Simulation summary

GGA-PBEsol run on Ir3Si (I4/mcm) finished: rigidity modulus = 128 GPa, elastic modulus (E) = 341 GPa
r2SCAN+U run on Ni8Rh15TiO32 (Cm) finished: rigidity modulus = 41 GPa, elastic modulus (E) = 114 GPa
r²SCAN run on Li3Sb (Fm-3m) finished: rigidity modulus = 28 GPa, elastic modulus (E) = 66 GPa
r²SCAN run on Mn5Ge (Cmmm) finished: rigidity modulus = 51 GPa, elastic modulus (E) = 123 GPa
r²SCAN run on Rb2Ti4O9 (C2/m) finished: rigidity modulus = 37 GPa, elastic modulus (E) = 95 GPa
r²SCAN run on ordered CuTe0.75Se0.25 (Pmm2) finished: rigidity modulus = 11 GPa, elastic modulus (E) = 30 GPa
r²SCAN run on Fe5Co4 (I4/mmm) finished: rigidity modulus = 110 GPa, elastic modulus (E) = 280 GPa
r²SCAN run on Tb2NiRh2 (Cmce) finished: rigidity modulus = 34 GPa, elastic modulus (E) = 92 GPa
r2SCAN+rVV10 run on Pd2Cu5 (C2/c) finished: rigidity modulus = 51 GPa, elastic modulus (E) = 139 GPa
LDA run on Sc8ZrN6 (R-3) finished: rigidity modulus = 81 GPa, elastic modulus (E) = 205 GPa
r2SCAN+U run on Ni3Fe4(PO4)6 (P-1) finished: rigidity modulus = 61 GPa, elastic modulus (E) = 156 GPa
r²SCAN run on NaTaO2 (P63/mmc) finished: rigidity modulus = 119 GPa, elastic modulus (E) = 291 GPa
r2SCAN+rVV10 run on Ba2Ni5Ge4 (C2/m) finished: rigidity modulus = 29 GPa, elastic modulus (E) = 76 GPa
r²SCAN run on PdGe32Si31 (P-43m) finished: rigidity modulus = 43 GPa, elastic modulus (E) = 110 GPa
r2SCAN+rVV10 run on Cs4ZrTe4 (P-1) finished: rigidity modulus = 4 GPa, elastic modulus (E) = 10 GPa
r²SCAN run on HoPd3S4 (Pm-3n) finished: rigidity modulus = 28 GPa, elastic modulus (E) = 79 GPa
r²SCAN run on ZrCoCd (Cmcm) finished: rigidity modulus = 48 GPa, elastic modulus (E) = 124 GPa
r2SCAN+U+rVV10 run on WMo2O6 (P42/mnm) finished: rigidity modulus = 75 GPa, elastic modulus (E) = 203 GPa
r²SCAN run on CaMo16O44 (R-3) finished: rigidity modulus = 30 GPa, elastic modulus (E) = 73 GPa
r²SCAN run on HfNb2C3 (Immm) finished: rigidity modulus = 211 GPa, elastic modulus (E) = 510 GPa
r²SCAN run on CaAlSiH (P3m1) finished: rigidity modulus = 43 GPa, elastic modulus (E) = 103 GPa
r²SCAN run on Sr7Mg16CdO24 (Fmm2) finished: rigidity modulus = 69 GPa, elastic modulus (E) = 173 GPa
r2SCAN+rVV10 run on RbNb6Se8 (P-3) finished: rigidity modulus = 55 GPa, elastic modulus (E) = 137 GPa
r²SCAN run on ordered CdSnSb0.5P1.5 (C2) finished: rigidity modulus = 28 GPa, elastic modulus (E) = 72 GPa